ordered Ti0.5Zr0.5S2 (space group P-3m1) by r2SCAN+D3(BJ) → D_calc 3.542 g cm⁻³, average nearest-neighbor distance 2.494 Å, length of lattice vector a 3.548 Å, c 22.99 Å, mean Ti-site bond distance (CN = 6) 2.451 Å
TaNb2N3 (space group R32), (0001) in-plane biaxial strain of -3%, no out-of-plane cell relaxation by DFT-PBEsol → average nearest-neighbor distance 2.175 Å, shortest center-to-vertex distance in the Nb coordination polyhedron 2.177 Å, longest Nb bond length in the first coordination shell 2.183 Å
double perovskite Sr2CuWO6 by DFT (LDA) → calculated energy band gap 0.00 eV
SnS (space group Pnma), uniaxial strain ∥ [001]: +2% by DFT-PBEsol → lowest optical phonon frequency at Γ (imaginary shown as negative) 39.75 1/cm
AlTaO4 (space group C2/m), -1.5% uniaxial strain along [010] by DFT-PBEsol → calculated energy band gap 4.11 eV
PtNiGa2 (space group P4/mmm), +1.2% biaxial strain in the (001) plane by DFT-PBEsol → electronic DOS in a window of about ±0.2 eV centered on the Fermi energy 0.472 states/eV per atom, strain energy 0.309 meV atom⁻¹, mean biaxial stress (tension positive) 0.374 GPa
Li4LaNbN4 (space group P2/m) by PET-OMat-S (machine-learned potential) → bulk modulus K 96 GPa
Ge3Sn3N8 (space group R-3m) by WC → calculated lowest direct bandgap 0.483 eV